DFT results

formula  symmetry  case  theory  remark  result
monoclinic SnGe5Se12  C2, #5  -  r²SCAN  -  m_e* 1.21 m_e
monoclinic NbVO5  P21/m, #11  -  r²SCAN  -  m_h* (harmonic average over directions) 2.131 m_e
(11-20)-oriented rhombohedral ordered Cs0.8K0.2H surface  R-3m, #166  6.5 Å film  PBEsol  -  E_vac − E_VBM 2.87 eV
ScZnIn2  -  film with its surfaces parallel to the (001) planes, about 7 Å thick ({0001} on the underlying hexagonal axes), with Mg for the outermost In  PBEsol  -  theoretical energy band gap 0.00 eV
AuIn2  P31m  Pd substituting for Au (site 1 of 2), 1 in 9  HSE06  doubtful: it includes the strain energy of another functional's geometry  substitutional energy -0.95 eV
(110)-oriented monoclinic Cs2NbBr2I4 surface  C2/m, #12  20.4 Å film  PBEsol  -  work function Φ 3.76 eV
tetragonal Y2NiAl8  P4/mmm, #123  Va(Y)^×, 33-atom cell  r2SCAN+rVV10  -  average DOS within approximately ±0.4 eV of the Fermi level 0.292 states/eV per atom
triclinic Sr2SbSnAs  P-1, #2  Va(Sn)^×, 30-atom cell  PBEsol  -  theoretical widest band gap in the vicinity of the Fermi level 0.263 eV; theoretical energy gap between occupied and unoccupied states 0.263 eV
tetragonal Zr2AuZn  I4/mmm, #139  Zr(i)^×, 32-atom cell  HISS  -  average DOS within approximately ±0.4 eV of the Fermi level 0.625 states/eV per atom
Ca2Au2Al  -  film with its surfaces parallel to the (100) planes, about 15 Å thick (on the ordered crystal's own axes), with Hg for the outermost Au  vdW-DF-C09  -  average DOS within approximately ±0.2 eV of the Fermi level 0.566 states/eV per atom
(10-10)-oriented trigonal TiMoN2 surface  P-3m1, #164  4.9 Å film  PBEsol  -  average DOS within approximately ±0.2 eV of the Fermi level 0.559 states/eV per atom
tetragonal Sr2CuCrO3S  P4/nmm, #129  -  PET-OMat-S (machine-learned potential)  -  volume per atom 15.1 Å3/atom
BaAuZnIn  R3m  neutral Zn-on-Au antisite, 32-atom cell, from the pure elements  SevenNet-l3i5 (machine-learned potential)  -  formation enthalpy 0.82 eV
rhombohedral Cu2ZnO4  R3m, #160  Au(Zn) (6-fold site), 1 in 4  LDA  -  average DOS within approximately ±0.4 eV of the Fermi level 0.856 states/eV per atom
ScGe2  C2/c  Hf substituting for Sc, 1 in 10  HISS  -  average DOS within approximately ±0.4 eV of the Fermi level 0.289 states/eV per atom
tetragonal Mg2PdBi  P4/mmm, #123  -  HSE06  -  average DOS within approximately ±0.4 eV of the Fermi level 0.308 states/eV per atom
(11-20)-oriented rhombohedral TiIr2RhAl4 surface  R-3m, #166  4.3 Å film  PBEsol  not the ground state  surface energy 1.77 J/m2
(11-20)-oriented rhombohedral Ti2Au2C surface  R-3m, #166  10.6 Å film  HSE06  -  theoretical energy band gap 0.00 eV
TiRhCu2  I4/mmm  -  rMS-RPBEl  doubtful: it includes the strain energy of another functional's geometry  E_f -0.41 eV per atom
(11-20)-oriented hexagonal MnCuGa surface  P-6m2, #187  10.2 Å film  HSEsol  -  average DOS within approximately ±0.2 eV of the Fermi level 0.268 states/eV per atom; DOS spin polarization near E_F -24.53 %; largest on-site spin moment 4.184 μB
(100)-oriented tetragonal HfCu4Zn4 surface  I4/mmm, #139  16.8 Å film  PBEsol  -  surface energy 1.69 J/m2
Hf4AlC2Sb  P-6m2  Ge substituting for Sb, 1 in 4  SOGGA  -  substitutional energy -0.34 eV
trigonal Ti3TaSn2  P-3m1, #164  -  TASK  -  average DOS within approximately ±0.4 eV of the Fermi level 0.698 states/eV per atom
Sc2Au3Ag  -  film with its surfaces parallel to the (110) planes, about 12 Å thick, with Li for the outermost Ag  r²SCAN  -  work function Φ 4.12 eV